First-principles data

| compound | case | theory | remark | adsorption-induced vacuum level shift ΔE_vac (relative to the surface without adsorbate) [eV] |
|---|---|---|---|---|
| InGaZnO4 (amorphous, 6.9 surface OH per nm²) | adsorbed product of the step O-Ga(NMe2)2* + H2O → O-Ga(NMe2)(OH)* + HNMe2 (earlier: Ga(NMe2)3 monomer binds at O-H and loses NMe2 as HNMe2), adsorption density 0.86 nm⁻² | r2SCAN on r2SCAN+rVV10 geometries | one small patch, and a learned potential made the glass; the surface is metastable, as it has a lower form; the product may have lower forms | -0.43 |
| amorphous Si3N4 with 4.3 NH2 and 4.3 NH per nm² | intact adsorbed SiMe2(NMe2)2, coverage 0.86 per nm² | r2SCAN on r2SCAN+rVV10 geometries | one small patch, and a learned potential made the glass; the surface is metastable, as it has a lower form | -0.14 |
| HfO2 (amorphous, 6.7 surface OH per nm²) | intact adsorbed NbCl5, adsorption density 0.84 nm⁻² | r2SCAN on r2SCAN+rVV10 geometries | one small patch, and a learned potential made the glass; a bond of the surface opens | 1.66 |
| bare Si(111), with adatoms and rest atoms (2×2) | reacted EtSH (split into C2H5S (on Si) and H (on Si)), adsorption density 0.65 nm⁻² | r2SCAN on r2SCAN+rVV10 geometries | the real surface's full reconstruction is left out; other products may be lower | -0.18 |
| chlorinated rutile TiO2(110), with 2.6 terminal Cl and 2.6 bridging Cl per nm² | intact adsorbed EtSH, adsorption density 0.87 nm⁻² | r2SCAN on r2SCAN+rVV10 geometries | - | -0.56 |
| clean monoclinic ZrO2(-111) surface | reacted GeCl4 (split into Cl3Ge (on O and Zr) and Cl (on Zr)), adsorption density 0.75 nm⁻² | r2SCAN on r2SCAN+rVV10 geometries | other products may be lower | 0.07 |
| pristine surface of amorphous Al2O3 | reacted EtSH (split into C2H5S (on Al) and H (on O)), adsorption density 0.90 nm⁻² | r2SCAN on r2SCAN+rVV10 geometries | one small patch, and a learned potential made the glass; other products may be lower | 0.01 |
| α-cristobalite SiO2(101) with 4.9 single silanols per nm² | adsorbed product of the step O-VCl3* + NH3 → O-VCl2(NH2)* + HCl (earlier: VCl4 binds at O-H and loses Cl as HCl), coverage 0.61 per nm² | r2SCAN on r2SCAN+rVV10 geometries | the product may have lower forms | -0.02 |
| clean (10-10)-oriented GaN surface | reacted H2O2 (split into HO2 (on Ga) and H (on N)), adsorption density 1.01 nm⁻² | r2SCAN on r2SCAN+rVV10 geometries | other products may be lower | 0.13 |
| Si0.5Ge0.5(100) with every Si–Ge dimer saturated by OH (on Si) and H (on Ge), adjacent dimers in a row oppositely oriented | adsorbed product of the step O-H* + AlMe3 → O-AlMe2* + CH4, adsorption density 0.82 nm⁻² | r2SCAN on r2SCAN+rVV10 geometries | one random arrangement of the alloy; the product may have lower forms | -0.10 |
| clean (110)-oriented GaAs surface | intact adsorbed PH3, adsorption density 0.74 nm⁻² | r2SCAN on r2SCAN+rVV10 geometries | - | -0.55 |
| hydroxylated β-Ga2O3(010) at a terminal OH coverage of 5.8 nm⁻² and a bridging OH coverage of 5.8 nm⁻² | reacted HfCp(NMe2)3 (turned into C11H25HfN3 (with H2 from the slab, on O)), adsorption density 0.73 nm⁻² | r2SCAN on r2SCAN+rVV10 geometries | other products may be lower | -0.98 |
| Ge(100)-(2×1), with one H on each dimer atom | intact adsorbed HfCl4, coverage 0.78 per nm² | r2SCAN on r2SCAN+rVV10 geometries | - | 0.39 |